crystal, system, method, remark, initial-state contribution to the O 1s binding energy shift from the average over O atoms in the defect-free film [eV], initial-state oxygen 1s core-electron binding energy minus that of the same atom without the defect [eV]
a-InGaZnO4 (cooling rate 270 K/ps), "O atom (bonded to 3 In and 1 Zn; 3.03 Å from the defect) at interstitial H (charge -1; as H on metal; nearest metals In at 1.8 Å, Zn at 2.0 Å, Zn at 2.5 Å, Ga at 3.2 Å and Zn at 3.2 Å)", r²SCAN, "not checked against measurements; a learned potential made the glass; usually not the lowest form at this charge; includes a lasting rearrangement of the glass; without the cell's charged background, about 0.2 eV higher per unit of positive charge; with the core hole its sign may differ", 0.36, -0.07